Computed values

crystal  symmetry  theory  result
Hf<sub>3</sub>Rh<sub>2</sub>IrGa<sub>3</sub>  P-62m  r2SCAN meta-GGA  average QTAIM charge of Hf 1.68 e; average QTAIM charge of Rh -1.67 e; average QTAIM charge of Ir -1.58 e; average QTAIM charge of Ga -0.04 e
RbKGeSeS<sub>2</sub>  C2/m  r2SCAN+rVV10 shifted to the HSE06 gap  refractive index along the b axis at 589 nm 1.96; refractive index (589 nm, 23° from c) 2.09; real part of the refractive index at 589 nm with the electric field 14° off the a axis 2.13
CeGaSe<sub>2</sub>  P2<sub>1</sub>/m  r2SCAN meta-GGA  nearest-neighbour Ga–Se distance 2.47 Å; nearest-neighbour Ce–Se distance 3.06 Å
GeSbTe<sub>3</sub>  P2<sub>1</sub>/m  HSE06 hybrid DFT  calculated bandgap energy 0.0 eV